zircon-type hafnium(IV) silicate, silver atom occupying a hafnium lattice site; DD-RSH-CAM; Ag–O nearest-neighbour bond length for charge +1 2.10 Å; distance of the Ag atom from the lattice site, charge +1 0.34 Å; Ag–O nearest-neighbour bond length for charge -1 2.12 Å; distance of the Ag atom from the lattice site, charge -1 0.32 Å; Ag–O nearest-neighbour bond length for charge -2 2.18 Å; distance of the Ag atom from the lattice site, charge -2 0.00 Å